Calculated properties

## TiRh₃ deposited on c-BN(110)
DFT (r2SCAN) results
interface energy: 3.13 J m-2

## Ta₅As₄ deposited on AlSb(001)
DFT (r2SCAN) results
interface energy: 1.46 J m-2

## GdB₂ deposited on Si(001)
DFT (r2SCAN) results
interface energy: 0.85 J m-2

## Au₂Ga deposited on Ga₂AsP(110)
DFT (r2SCAN) results
interface energy: 0.38 J m-2

## Ti₂Pd deposited on BP(110)
DFT (r2SCAN) results
interface energy: 0.02 J m-2

## LaTe deposited on ZnO(0001)
DFT (r2SCAN) results
interface energy: -2.15 J m-2

## PdCu3 on AlGaN2(0001)
DFT (r2SCAN) results
interface energy: 1.48 J m-2

## ZrVSi on diamond(110)
DFT (r2SCAN) results
interface energy: 3.22 J m-2

## Ni2In3 on ZnO(0001)
DFT (r2SCAN) results
interface energy: 0.02 J m-2

## Ta₂Si deposited on diamond(111)
DFT (r2SCAN) results
interface energy: 2.87 J m-2

## Pt deposited on 3C-SiC(110)
DFT (r2SCAN) results
interface energy: -0.66 J m-2

## Ti₃Ga deposited on AlGaSb₂(001)
DFT (r2SCAN) results
interface energy: 0.58 J m-2

## Al deposited on AlGaN₂(0001̄)
DFT (r2SCAN) results
interface energy: -3.06 J m-2

## VPt deposited on O-terminated diamond(110)
DFT (r2SCAN) results
interface energy: -3.40 J m-2

## TaB on α-Ga2O3(11-20)
DFT (r2SCAN) results
interface energy: 0.60 J m-2

## TiSi deposited on CdSe(101̄0)
DFT (r2SCAN) results
interface energy: 0.80 J m-2